r2SCAN predicts that Y2Pd21Si6 (Fm-3m) has an enthalpy of formation of -0.73 eV atom⁻¹.
r2SCAN gives Ce$_{2}$SbON (I$\bar{4}$m2, No. 119) an enthalpy of formation of -2.23 eV atom⁻¹.
r2SCAN predicts that RhPd2Al4 (Cmmm) has an enthalpy of formation of -0.85 eV atom⁻¹.
r2SCAN+rVV10 gives Ba6PdSb2N (P21/c) an enthalpy of formation of -0.92 eV atom⁻¹.
r2SCAN gives Hf3Zn3C (Fd-3m) an enthalpy of formation of -0.54 eV atom⁻¹.
r2SCAN predicts that Rb$_{2}$H$_{2}$Cl$_{3}$F (Fmm2, No. 42) has an enthalpy of formation of -1.69 eV atom⁻¹.
r2SCAN predicts that DyRu2Ge2 (I4/mmm, no. 139) has an enthalpy of formation of -0.71 eV atom⁻¹.
r2SCAN predicts that ScMgZnAl (Pmmm, No. 47) has an enthalpy of formation of -0.30 eV atom⁻¹.
r2SCAN+rVV10 predicts that La$_{8}$IrAs$_{3}$Te$_{4}$ (R$\bar{3}$m, No. 166) has an enthalpy of formation of -1.74 eV atom⁻¹.
r2SCAN predicts that Fe$_{4}$Si (I4/m, No. 87) has an enthalpy of formation of -0.12 eV atom⁻¹.
r2SCAN gives Rb2AgCdF6 (I4/mmm, no. 139) an enthalpy of formation of -2.36 eV atom⁻¹.
r2SCAN+rVV10 gives Ba$_{6}$BiPo$_{2}$I$_{3}$ (C2/m, No. 12) an enthalpy of formation of -1.70 eV atom⁻¹.
r2SCAN+rVV10 predicts that C$_{5}$H$_{11}$NNiO$_{7}$S (P2$_{1}$, No. 4) has an enthalpy of formation of -0.74 eV atom⁻¹.
r2SCAN gives WCrCo$_{2}$ (P4/mmm, No. 123) an enthalpy of formation of 0.23 eV atom⁻¹.
r2SCAN predicts that Sc$_{3}$Co$_{2}$Al (P4/mmm, No. 123) has an enthalpy of formation of -0.39 eV atom⁻¹.
r2SCAN predicts that Y$_{5}$InGe$_{2}$ (I4/mcm, No. 140) has an enthalpy of formation of -0.79 eV atom⁻¹.
r2SCAN predicts that Li$_{2}$PuAlH$_{8}$ (P$\bar{1}$, No. 2) has an enthalpy of formation of -0.34 eV atom⁻¹.
r2SCAN predicts that Ag$_{2}$PS$_{3}$ (P2$_{1}$2$_{1}$2$_{1}$, No. 19) has an enthalpy of formation of -0.27 eV atom⁻¹.
r2SCAN predicts that Cs$_{2}$(O$_{2}$)F$_{6}$ (P1, No. 1) has an enthalpy of formation of -1.24 eV atom⁻¹.
r2SCAN+rVV10 gives Na$_{4}$Ba$_{2}$SrAs$_{4}$ (Immm, No. 71) an enthalpy of formation of -0.96 eV atom⁻¹.
r2SCAN predicts that Na$_{4}$SmDy$_{3}$S$_{8}$ (R$\bar{3}$m, No. 166) has an enthalpy of formation of -2.14 eV atom⁻¹.
r2SCAN predicts that LaCu4Ga (F-43m) has an enthalpy of formation of -0.20 eV atom⁻¹.
r2SCAN gives K$_{2}$Cd(CO$_{3}$)$_{2}$ (R$\bar{3}$m, No. 166) an enthalpy of formation of -1.73 eV atom⁻¹.
r2SCAN predicts that Sr$_{2}$Ag$_{3}$AuGa$_{4}$ (P$\bar{4}$m2, No. 115) has an enthalpy of formation of -0.39 eV atom⁻¹.
r2SCAN gives Zr3Ni2Si4 (C2/m) an enthalpy of formation of -0.88 eV atom⁻¹.
r2SCAN+rVV10 predicts that SrAg3Se3 (R-3) has an enthalpy of formation of -0.67 eV atom⁻¹.
r2SCAN gives La$_{2}$Ti$_{3}$O$_{9}$ (P$\bar{1}$, No. 2) an enthalpy of formation of -3.53 eV atom⁻¹.
r2SCAN gives WPd$_{4}$Ag (Pmmm, No. 47) an enthalpy of formation of -0.06 eV atom⁻¹.
r2SCAN+U predicts that Fe5O(PO4)3 (P21/m) has an enthalpy of formation of -2.08 eV atom⁻¹.
r2SCAN+U predicts that Li$_{2}$PuO$_{4}$ (Pnma, No. 62) has an enthalpy of formation of -2.52 eV atom⁻¹.
r2SCAN gives ScZr3Al2 (Pnma) an enthalpy of formation of -0.32 eV atom⁻¹.
r2SCAN+rVV10 gives Y$_{3}$FeTe (P2$_{1}$/m, No. 11) an enthalpy of formation of -0.61 eV atom⁻¹.